crystal & case & method & remark & thermodynamic threshold (T = 0 K) [eV] \\
\hline
the gas-phase ion-pair formation e⁻ + InHBr2 → InHBr⁺ + Br⁻ + e⁻ & - & CCSD(T)//ωB97X-D3(BJ) & not checked against measurements & 7.39 \\
the gas-phase dissociative ionization e⁻ + MoOBr3 → MoOBr2⁺ + Br + 2 e⁻ & - & CCSD(T)//ωB97X-D3(BJ) & not checked against measurements; some of this molecule's thresholds have a large triples correction & 11.67 \\
the gas-phase dissociative electron attachment e⁻ + BH2(NCO) → BH2⁻ + NCO & - & B2GP-PLYP-D3(BJ)//ωB97X-D3(BJ) & not checked against measurements; a ground state's spin is unsure & 5.81 \\
gas-phase dissociative ionization e⁻ + 2-C4F6 → CF3CC + CF3⁺ + 2 e⁻ & parent molecule: hexafluoro-2-butyne & ωB97M-V//ωB97X-D3(BJ) & - & 14.42 \\
electron-induced dipolar dissociation of gaseous MgF(OH) into F⁻ and Mg(OH)⁺ & - & PBE0-D3(BJ)//ωB97X-D3(BJ) & not checked against measurements & 10.11 \\
CO⁺ + GaBr$_3$ + 2e⁻ fragmentation channel of gas-phase GaBr$_3$(CO) under electron impact & - & CCSD(T)//ωB97X-D3(BJ) & not checked against measurements & 14.25 \\
the gas-phase dissociative ionization e⁻ + Mg(OH)(OiPr) → Mg(OH) + OiPr⁺ (rearranged) + 2 e⁻ & - & B2GP-PLYP-D3(BJ)//ωB97X-D3(BJ) & not checked against measurements & 9.71 \\
gas-phase dissociative electron attachment e⁻ + ZrMeF2 → ZrMeF⁻ + F & - & PBE0-D3(BJ)//ωB97X-D3(BJ) & not checked against measurements & 6.06 \\